Simulation summary

- neutral Ni atom interacting with a neutral Os atom in vacuum, most stable electronic state found, E = 0 for the dissociated atoms: scalar-relativistic r2SCAN (remark: not checked against measurements; lacks spin-orbit coupling, which matters here) pair potential V(r) at r = 1.6 Å 3.853 eV, pair potential V(r) at r = 1.8 Å -0.987 eV, pair potential V(r) at r = 2 Å -2.496 eV
- neutral F atom interacting with a neutral Ni atom in vacuum, most stable electronic state found, E = 0 for the dissociated atoms: scalar-relativistic CCSD(T) (remark: not checked against measurements) pair potential V(r) at r = 0.9 Å 51.02 eV, pair potential V(r) at r = 1 Å 28.56 eV, pair potential V(r) at r = 1.1 Å 14.53 eV, pair potential V(r) at r = 1.2 Å 6.004 eV, pair potential V(r) at r = 1.3 Å 0.975 eV, pair potential V(r) at r = 1.4 Å -1.873 eV
- neutral C atom interacting with a neutral K atom in vacuum, most stable electronic state found, E = 0 for the dissociated atoms: scalar-relativistic r2SCAN (remark: not checked against measurements) pair potential V(r) at r = 0.8 Å 72.80 eV, pair potential V(r) at r = 0.9 Å 43.26 eV, pair potential V(r) at r = 1 Å 26.15 eV, pair potential V(r) at r = 1.1 Å 16.24 eV, pair potential V(r) at r = 1.2 Å 10.41 eV, pair potential V(r) at r = 1.3 Å 6.883 eV
- neutral Ti atom interacting with a neutral Cs atom in vacuum, most stable electronic state found, E = 0 for the dissociated atoms: scalar-relativistic r2SCAN (remark: not checked against measurements; r2SCAN's free Ti atom has a configuration that isn't the lowest in CCSD(T)) pair potential V(r) at r = 1.6 Å 18.93 eV, pair potential V(r) at r = 1.8 Å 8.747 eV, pair potential V(r) at r = 2 Å 3.861 eV, pair potential V(r) at r = 2.2 Å 1.590 eV, pair potential V(r) at r = 2.4 Å 0.543 eV, pair potential V(r) at r = 2.6 Å 0.006 eV
- neutral Zr atom interacting with a neutral Ta atom in vacuum, most stable electronic state found, E = 0 for the dissociated atoms: scalar-relativistic PBE0 (remark: not checked against measurements) pair potential V(r) at r = 0.35 Å 9822.6 eV, pair potential V(r) at r = 0.4 Å 6737.2 eV, pair potential V(r) at r = 0.45 Å 4734.3 eV, pair potential V(r) at r = 0.5 Å 3346.3 eV, pair potential V(r) at r = 0.6 Å 1749.6 eV, pair potential V(r) at r = 0.7 Å 992.0 eV
- neutral F atom interacting with a neutral Fe atom in vacuum, most stable electronic state found, E = 0 for the dissociated atoms: scalar-relativistic CCSD(T) (remark: not checked against measurements) pair potential V(r) at r = 0.125 Å 11315.9 eV, pair potential V(r) at r = 0.15 Å 8185.9 eV, pair potential V(r) at r = 0.2 Å 4646.2 eV, pair potential V(r) at r = 0.25 Å 2881.9 eV, pair potential V(r) at r = 0.3 Å 1922.6 eV, pair potential V(r) at r = 0.35 Å 1346.1 eV
- an isolated pair of neutral Bi atoms, lowest electronic state found, relative to the separate atoms: scalar-relativistic CCSD(T) (remark: not checked against measurements; lacks spin-orbit coupling, which matters here) pair potential V(r) at r = 2 Å 4.886 eV, pair potential V(r) at r = 2.2 Å 0.195 eV, pair potential V(r) at r = 2.4 Å -1.761 eV, pair potential V(r) at r = 2.6 Å -2.052 eV
- neutral Sn atom interacting with a neutral Te atom in vacuum, most stable electronic state found, E = 0 for the dissociated atoms: scalar-relativistic LDA (remark: not checked against measurements) pair potential V(r) at r = 0.35 Å 9480.6 eV, pair potential V(r) at r = 0.4 Å 6621.9 eV, pair potential V(r) at r = 0.45 Å 4806.5 eV, pair potential V(r) at r = 0.5 Å 3562.5 eV, pair potential V(r) at r = 0.6 Å 2014.7 eV, pair potential V(r) at r = 0.7 Å 1177.7 eV
- neutral He atom interacting with a neutral Ca atom in vacuum, most stable electronic state found, E = 0 for the dissociated atoms: scalar-relativistic ωB97M-V (remark: not checked against measurements) pair potential V(r) at r = 0.25 Å 681.7 eV, pair potential V(r) at r = 0.3 Å 472.8 eV, pair potential V(r) at r = 0.35 Å 335.2 eV, pair potential V(r) at r = 0.4 Å 242.3 eV, pair potential V(r) at r = 0.45 Å 178.8 eV, pair potential V(r) at r = 0.5 Å 134.7 eV
- neutral Sc atom interacting with a neutral Bi atom in vacuum, most stable electronic state found, E = 0 for the dissociated atoms: scalar-relativistic MP2 (remark: not checked against measurements) pair potential V(r) at r = 1 Å 201.6 eV
- neutral Li atom interacting with a neutral F atom in vacuum, most stable electronic state found, E = 0 for the dissociated atoms: scalar-relativistic Hartree-Fock (remark: not checked against measurements) pair potential V(r) at r = 1.2 Å -1.828 eV
- neutral Cr atom interacting with a neutral Co atom in vacuum, most stable electronic state found, E = 0 for the dissociated atoms: scalar-relativistic CCSD(T) (remark: not checked against measurements; less sure, as one determinant describes the pair poorly) pair potential V(r) at r = 1.5 Å 3.299 eV, pair potential V(r) at r = 1.6 Å 1.873 eV, pair potential V(r) at r = 1.8 Å 0.595 eV, pair potential V(r) at r = 2 Å -0.251 eV
- neutral Te atom interacting with a neutral Ir atom in vacuum, most stable electronic state found, E = 0 for the dissociated atoms: scalar-relativistic ωB97M-V (remark: not checked against measurements; lacks spin-orbit coupling, which matters here) pair potential V(r) at r = 1.2 Å 132.4 eV, pair potential V(r) at r = 1.3 Å 85.06 eV, pair potential V(r) at r = 1.4 Å 53.83 eV, pair potential V(r) at r = 1.5 Å 33.05 eV, pair potential V(r) at r = 1.6 Å 19.54 eV, pair potential V(r) at r = 1.8 Å 5.173 eV
- neutral Si atom interacting with a neutral Hg atom in vacuum, most stable electronic state found, E = 0 for the dissociated atoms: scalar-relativistic LDA (remark: not checked against measurements) pair potential V(r) at r = 1.2 Å 52.71 eV, pair potential V(r) at r = 1.3 Å 33.83 eV, pair potential V(r) at r = 1.4 Å 21.64 eV, pair potential V(r) at r = 1.5 Å 13.63 eV, pair potential V(r) at r = 1.6 Å 8.311 eV, pair potential V(r) at r = 1.8 Å 2.451 eV
- neutral Mg atom interacting with a neutral Zr atom in vacuum, most stable electronic state found, E = 0 for the dissociated atoms: scalar-relativistic LDA (remark: not checked against measurements) pair potential V(r) at r = 0.2 Å 9034.6 eV, pair potential V(r) at r = 0.25 Å 5596.5 eV, pair potential V(r) at r = 0.3 Å 3642.6 eV, pair potential V(r) at r = 0.35 Å 2490.7 eV, pair potential V(r) at r = 0.4 Å 1780.0 eV, pair potential V(r) at r = 0.45 Å 1313.8 eV
- neutral B atom interacting with a neutral Ni atom in vacuum, most stable electronic state found, E = 0 for the dissociated atoms: scalar-relativistic MP2 (remark: not checked against measurements) pair potential V(r) at r = 0.1 Å 9939.0 eV, pair potential V(r) at r = 0.125 Å 6924.0 eV, pair potential V(r) at r = 0.15 Å 5039.7 eV, pair potential V(r) at r = 0.2 Å 2876.7 eV, pair potential V(r) at r = 0.25 Å 1763.2 eV, pair potential V(r) at r = 0.3 Å 1148.9 eV